r2SCAN+rVV10 predicts that the reaction Si-O + H2S → Si-SH + H-O of one molecule with one Si-O bond in HfSiO4 (amorphous) (at one 1.61 Å bond picked for a low transition state and for a low product, with the attacked Si bonded to 4 O, and the leaving O to 1 Si and 1 Hf at an angle of 137° to the bond, at the transition state) (remark: a learned potential made the glass; other bonds change too; the highest of 2 saddles; the attacked bond doesn't fully break; a higher saddle may lie on the way) has a Bader charge of the attacked Si of 3.23 e, a Bader charge of the leaving O of -1.45 e, a Bader charge of the molecule's S of -0.49 e and a Bader charge of the transferred H of 0.48 e.
r2SCAN+rVV10 gives the reaction Si-O + CH3OH → Si-OCH3 + H-O of one molecule with one Si-O bond in amorphous Si-O-C network in which 9% of the atoms are C and none are H (model stoichiometry Si42C10O64) (at one 1.66 Å bond picked as typical, with the attacked Si bonded to 3 O and 1 C, and the leaving O to 2 Si at an angle of 129° to the bond, with the molecule beside it, before it reacts) (remark: the glass is a bond-switching model) a Bader charge of the attacked Si of 3.14 e, a Bader charge of the leaving O of -1.63 e, a Bader charge of the molecule's O of -1.19 e and a Bader charge of the transferred H of 0.62 e.
r2SCAN+rVV10 predicts that the reaction Si-C + H2S → Si-SH + H-C of one molecule with one Si-C bond in hydrogenated amorphous silicon carbide (SiC:H) with 42% H (modelled as Si40C44H60) (at one 1.9 Å bond picked for a low transition state, with the attacked Si bonded to 4 C, and the leaving C to 4 Si at angles of 84°, 104° and 136° to the bond, with the molecule beside it, before it reacts) (remark: the glass is a bond-switching model) has a Bader charge of the attacked Si of 2.77 e, a Bader charge of the leaving C of -2.69 e, a Bader charge of the molecule's S of 0.01 e and a Bader charge of the transferred H of -0.02 e.
r2SCAN+rVV10 gives the reaction Si-O + HCl → Si-Cl + H-O of one molecule with one Si-O bond in non-crystalline SiO2 of normal mass density from a bond-switching simulation (at one 1.61 Å bond picked as typical, with the attacked Si bonded to 4 O, and the leaving O to 2 Si at an angle of 146° to the bond, before the molecule comes) (remark: the glass is a bond-switching model) a Bader charge of the attacked Si of 3.27 e and a Bader charge of the leaving O of -1.63 e.
r2SCAN+rVV10 gives the reaction Si-C + HBr → Si-Br + H-C of one molecule with one Si-C bond in CH2-bridged OSG (SiCOH) with CH2 at 25% of the bridging sites (modeled as Si32C16O48H32) (at one 1.85 Å bond picked as typical, with the attacked Si bonded to 2 O and 2 C, and the leaving C to 2 H and 2 Si at angles of 109°, 109° and 110° to the bond, before the molecule comes) (remark: the glass is a bond-switching model) a Bader charge of the attacked Si of 3.03 e and a Bader charge of the leaving C of -1.49 e.
r2SCAN+rVV10 gives the reaction Si-H + CH3OH → Si-OCH3 + H2 of one molecule with one Si-H bond in a-Si:H with 10 at.% H (H12Si108 model) (at one 1.5 Å bond picked as typical, with the attacked Si bonded to H at 1.50, Si at 2.33, Si at 2.35 and Si at 2.48 Å, and the leaving H to 1 Si, at the transition state) (remark: a learned potential made the glass; other bonds change too; the highest of 2 saddles) a Bader charge of the attacked Si of 0.48 e, a Bader charge of the leaving H of -0.54 e, a Bader charge of the molecule's O of -1.30 e and a Bader charge of the transferred H of 0.61 e.
r2SCAN+rVV10 predicts that the reaction Si-O + NH3 → Si-NH2 + H-O of one molecule with one Si-O bond in Y2Si2O7 (amorphous) (at one 1.65 Å bond picked for a low product, with the attacked Si bonded to 4 O, and the leaving O to 1 Si and 2 Y at angles of 92° and 122° to the bond, before the molecule comes) (remark: a learned potential made the glass) has a Bader charge of the attacked Si of 3.20 e and a Bader charge of the leaving O of -1.57 e.
r2SCAN+rVV10 predicts that the reaction Si-O + H2O → Si-OH + H-O of one molecule with one Si-O bond in TiSi2O6 (amorphous) (at one 1.61 Å bond picked as typical, with the attacked Si bonded to 4 O, and the leaving O to 2 Si at an angle of 155° to the bond, in the product) (remark: a learned potential made the glass; other bonds change too) has a Bader charge of the attacked Si of 3.25 e, a Bader charge of the leaving O of -1.47 e, a Bader charge of the molecule's O of -1.49 e and a Bader charge of the transferred H of 0.67 e.
r2SCAN+rVV10 predicts that the reaction Si-O + NH3 → Si-NH2 + H-O of one molecule with one Si-O bond in Zn2SiO4 (amorphous) (at one 1.6 Å bond picked for a low transition state, with the attacked Si bonded to 4 O, and the leaving O to 1 Si and 1 Zn at an angle of 109° to the bond, with the molecule beside it, before it reacts) (remark: a learned potential made the glass; other bonds change too) has a Bader charge of the attacked Si of 3.22 e, a Bader charge of the leaving O of -1.49 e, a Bader charge of the molecule's N of -1.32 e and a Bader charge of the transferred H of 0.49 e.
r2SCAN+rVV10 predicts that the reaction Si-O + CH3OH → Si-OCH3 + H-O of one molecule with one Si-O bond in organosilicate glass (SiCOH) in porous form (methyl:Si = 2:3, cell formula Si27C18O45H54) (at one 1.63 Å bond picked for a low product, with the attacked Si bonded to 3 O and 1 C, and the leaving O to 2 Si at an angle of 138° to the bond, at the transition state) (remark: the glass is a bond-switching model; the highest of 2 saddles; a higher saddle may lie on the way) has a Bader charge of the attacked Si of 3.15 e, a Bader charge of the leaving O of -1.55 e, a Bader charge of the molecule's O of -1.35 e and a Bader charge of the transferred H of 0.67 e.
r2SCAN+rVV10 gives the reaction Si-C + HCl → Si-Cl + H-C of one molecule with one Si-C bond in hydrogenated amorphous silicon carbonitride (a-SiCN:H, 21 at.% H, Si46N32C26H28 cell) (at one 1.94 Å bond picked for a low transition state, with the attacked Si bonded to 2 N and 2 C, and the leaving C to 4 Si at angles of 85°, 91° and 134° to the bond, in the product) (remark: the glass is a bond-switching model) a Bader charge of the attacked Si of 2.87 e, a Bader charge of the leaving C of -2.15 e, a Bader charge of the molecule's Cl of -0.73 e and a Bader charge of the transferred H of 0.00 e.
r2SCAN+rVV10 predicts that the reaction Si-O + CH3OH → Si-OCH3 + H-O of one molecule with one Si-O bond in amorphous SiO2 containing one OH for every six silicon atoms (simulated as Si36O75H6) (at one 1.64 Å bond picked as typical, with the attacked Si bonded to 4 O, and the leaving O to 2 Si at an angle of 132° to the bond, in the product) (remark: the glass is a bond-switching model) has a Bader charge of the attacked Si of 3.26 e, a Bader charge of the leaving O of -1.48 e, a Bader charge of the molecule's O of -1.43 e and a Bader charge of the transferred H of 0.67 e.
r2SCAN+rVV10 gives the reaction Si-O + HBr → Si-Br + H-O of one molecule with one Si-O bond in FSG (SiOF) with 7 at.% F (modeled as Si36F8O68) (at one 1.59 Å bond picked as typical, with the attacked Si bonded to 1 F and 3 O, and the leaving O to 2 Si at an angle of 153° to the bond, before the molecule comes) (remark: the glass is a bond-switching model) a Bader charge of the attacked Si of 3.28 e and a Bader charge of the leaving O of -1.64 e.
r2SCAN+rVV10 gives the reaction Si-O + H2S → Si-SH + H-O of one molecule with one Si-O bond in amorphous Si2N2O (at one 1.61 Å bond picked as typical, with the attacked Si bonded to 1 O and 3 N, and the leaving O to 2 Si at an angle of 163° to the bond, before the molecule comes) (remark: a learned potential made the glass) a Bader charge of the attacked Si of 3.12 e and a Bader charge of the leaving O of -1.64 e.
r2SCAN+rVV10 gives the reaction Si-H + HCl → Si-Cl + H2 of one molecule with one Si-H bond in silicon-rich a-SiN:H ([H] = 13 at.%, cell composition Si52N56H16) (at one 1.48 Å bond picked for a low transition state, with the attacked Si bonded to 1 H and 3 N, and the leaving H to 1 Si, in the product) (remark: the glass is a bond-switching model) a Bader charge of the attacked Si of 3.05 e and a Bader charge of the molecule's Cl of -0.77 e.
r2SCAN+rVV10 predicts that the reaction Si-Si + HCl → Si-Cl + H-Si of one molecule with one Si-Si bond in amorphous SiOₓ with x = 1.5 (modelled as Si44O66) (at one 2.3 Å bond picked for a low transition state, with the attacked Si bonded to 2 O and 2 Si, and the leaving Si to 3 O and 1 Si at angles of 107°, 108° and 116° to the bond, before the molecule comes) (remark: the glass is a bond-switching model) has a Bader charge of the attacked Si of 1.72 e and a Bader charge of the leaving Si of 2.35 e.